First-principles data

[r²SCAN] WAlSi [P3212]: work of adhesion to Zn(0001) by r2SCAN = 2.30 J/m²
[r²SCAN] MnAl3 [Pnma, No. 62], partner: Zn(0001): work of adhesion to Zn(0001) by r2SCAN = 1.12 J/m², wetting ratio with Zn(0001) by r2SCAN = 1.437, energy of the interface with Zn(0001) by r2SCAN = 0.33 J/m²
[r²SCAN] ZrTa3C4 [Pm-3m]: work of adhesion to Zn(0001) by r2SCAN = 0.91 J/m², wetting ratio with Zn(0001) by r2SCAN = 1.168
[r²SCAN] Mo2NiP [C2/m, No. 12]: work of adhesion to Zn(0001) by r2SCAN = 2.00 J/m²
[r²SCAN] Ta3VC4 [Pm-3m], partner: Zn(0001): work of adhesion to Zn(0001) by r2SCAN = 1.02 J/m², wetting ratio with Zn(0001) by r2SCAN = 1.308